Calculated properties

Calculations on the band of the antisymmetric Zn-O stretch of O bonded to Hf and two Zn (one mode per cell) at the reacting site before the step O-H* + O-HfCl3* → (O)2HfCl2* + HCl (earlier: HfCl4 binds at O-H and loses Cl as HCl) on amorphous InGaZnO4 with 6.9 OH per nm² (1.2 nm² cell) with r2SCAN+rVV10 (remark: such values missed their lab check in r2SCAN+rVV10; one small patch, and a learned potential made the glass; less sure, as it couples to atoms that were held) yield a harmonic vibrational frequency of 449 cm-1 and a vibrational wavenumber in the harmonic approximation with hydrogen exchanged for deuterium of 446 cm-1.
With ωB97M-V//r2SCAN+rVV10, we obtain for the etch step (*CH2)(*O)2SiF + HF(g) + NH3(g) → (*O)2SiF2 + *CH3 + NH3(g) (HF breaking the Si-C back bond, with NH3 as the proton's relay; CH2 in place of one of the site's O neighbours) on α-cristobalite SiO2(101) with 4.9 ≡Si-OH per nm² (one OH per surface Si bearing it) (A = 1.63 nm² per surface cell) (remark: not checked against measurements) a total adsorption energy of both molecules before reaction, negative if bound of -1.40 eV, a reaction energy at infinite separation of both reactants and products of -0.54 eV, a reaction energy to the adsorbed products, referenced to the separated reactants, excluding desorption of -1.06 eV and an energy change on desorption of the gaseous product of 0.52 eV.
With rev-vdW-DF2, we obtain for gaseous C6H12BNO3 (SMILES C1C[N+]23CCO[B-]2(O1)OCC3) (from the crystal with space group Pca21, 4 formula units per primitive cell) a dipole moment of 6.27 D, a lowest harmonic wavenumber of 136 cm-1, a mean B-O bond length of 1.436 Å and a mean B-N bond length of 1.789 Å.
Calculations on substitutional F on the O site neighboring an O vacancy defect in theta-Al2O3 (charge 0, spin 1/2, on the O site with 3 Al at a mean 1.83 Å and the O site with 3 Al at a mean 1.79 Å, about C1 symmetry, nucleus: O with 3 Al at 1.78 to 1.84 Å, 3.39 Å from the atom with the most spin) with PBEsol on HSE06 geometries yield an isotropic part of the ¹⁷O hyperfine tensor of -42.9 MHz, a uniaxial hyperfine constant b of the oxygen-17 nucleus (A∥ = a + 2b) of -3.93 MHz, a ¹⁷O quadrupolar coupling constant CQ of 2.48 MHz and an integrated spin magnetization in the atom's Voronoi volume of 0.033 electrons.